First-principles data

Within rev-vdW-DF2, Pt(CH3)2Cp adsorbed on Pt(111) (remark: an adsorbate's ring lies on the surface, and has nearly left its metal) is found to have a shortest bond from adsorbate Pt to surface Pt of 2.62 Å, a shortest bond from adsorbate C to surface Pt of 2.10 Å, a longest Pt-C bond length within the adsorbate of 2.08 Å and a longest C-C bond length within the adsorbate of 1.52 Å.